First-principles data

When the mean spectrum of 8 random O atoms in amorphous phase of In-Ga-Zn-O with 5:1:3 cation stoichiometry (defect-free, melt-quenched sample 6, broadened by 1 eV, energy scale aligned to the experimental peak of ZnO) is calculated with r2SCAN with a full core hole (remark: not checked against measurements; a learned potential made the glass), the O K-edge XAS peak cross-section (1st of 2 peaks) is 0.89 Mb and the O K-edge XANES peak height (absolute cross section, 2nd of 2 peaks) is 0.78 Mb.